crystal & space group & system & functional & remark & energy of formation [eV per atom] & experimental value \\
\hline
Nb3Ru4Cu & I4/mmm & - & N12 & doubtful: it includes the strain energy of another functional's geometry & -0.2 & - \\
Ca2CdI6 & P-31m & sheet, 1 layer & r2SCAN+D3(BJ) & - & -1.7 & - \\
Au$_4$InPd & C2/m & - & DFT-PBEsol & - & -0.2 & - \\
VMoSi & P-62m & - & DFT (LDA) & doubtful: it includes the strain energy of another functional's geometry & -0.4 & - \\
Bi$_2$CaCdP$_2$Sr$_4$ & P4/mmm & - & SevenNet-l3i5 (machine-learned potential) & - & -0.8 & - \\
MgY$_2$ & Cmcm & - & r2SCAN+D3(BJ)-ATM & - & -0.1 & - \\
Cu2Ag4Au2Al & Cm & - & DFT-PBEsol & - & -0.1 & - \\
α-calcium fluoride & - & - & DFT-HSE06 & - & -4.1 & formation enthalpy = -1219.6 kJ/mol, or -4.2134 eV/atom (fluorite, 298.15 K) \\
Co$_5$Si$_3$ & Cmmm & - & DFT-PBEsol & - & -0.6 & - \\
AlGa$_3$La$_2$Y$_2$ & P-4m2 & - & PET-OMAD-S (machine-learned potential) & - & -0.5 & - \\
AlSi$_2$Ta$_5$ & I4/mcm & - & DFT-PBEsol & - & -0.6 & - \\
AgAu$_3$ & P-6m2 & - & MS0 & doubtful: it includes the strain energy of another functional's geometry & 0.0 & - \\
Ga$_2$Sr$_2$Zn & C2/m & - & MACE-MPA-0 (machine-learned potential) & - & -0.4 & - \\
Rh$_2$ScSi & I4/mmm & - & DFT-HSE06 & doubtful: it includes the strain energy of another functional's geometry & -1.2 & - \\
CN$_3$Ti$_3$V & R3m & - & r2SCAN+D3(BJ) & doubtful: it includes the strain energy of another functional's geometry & -1.6 & - \\
LuZn$_2$ & Imma & - & DFT-r2SCAN & - & -0.4 & - \\
Ba$_8$CuGa$_2$ & C2/m & - & optB88-vdW & doubtful: it includes the strain energy of another functional's geometry & -0.2 & - \\
Nb$_2$Ni & I4/mcm & - & DFT (LDA) & doubtful: it includes the strain energy of another functional's geometry & -0.2 & - \\
Ta3Al & Cmcm & - & DFT-HSE06 & doubtful: it includes the strain energy of another functional's geometry & -0.2 & Ta3Al (phase not stated): formation enthalpy = -37.2 kJ/mol (298 K, Knudsen effusion mass spectrometry) \\
Ca$_5$Se$_6$Sr & P-62m & - & DFT-HSE06 & - & -2.1 & - \\
Zr2Ni2Au & P4/mbm & - & DFT-r2SCAN & - & -0.6 & - \\
CaLa$_4$MgZn$_6$ & I4/mmm & - & DFT (LDA) & - & -0.2 & - \\
Al$_{16}$Rh$_7$Ti$_6$ & Fm-3m & - & SevenNet-0 (machine-learned potential) & - & -0.8 & - \\
zinc telluride & P6$_3$mc & - & DFT (LDA) & doubtful: it includes the strain energy of another functional's geometry & -0.4 & ZnTe (zincblende, F-43m): formation enthalpy = -119.2 kJ/mol, or -0.6177 eV/atom (298 K) \\
S$_2$Se$_3$TeZr$_3$ & P1 & - & rev-vdW-DF2 & - & -1.4 & - \\
Ir$_2$Ti & Pnma & - & DFT (LDA) & doubtful: it includes the strain energy of another functional's geometry & -0.8 & - \\
Y2Ge3N4O3 & P-421m & - & OFR2 & doubtful: it includes the strain energy of another functional's geometry & -1.5 & - \\
CoLaNiP$_2$ & I-4m2 & - & DFT-r2SCAN & - & -1.0 & - \\
As$_2$Sb$_2$Te$_3$ & Pm & - & PET-OMAD-S (machine-learned potential) & doubtful: it includes the strain energy of another functional's geometry & 0.0 & - \\
As$_4$La$_3$Pd$_4$Sr & C2/m & - & vdW-DF & doubtful: it includes the strain energy of another functional's geometry & -1.2 & - \\
Li$_3$OPS$_3$ & Cm & - & DFT-r2SCAN & - & -1.4 & - \\
Pd$_2$Yb & Fd-3m & - & r2SCAN-L & - & -0.9 & - \\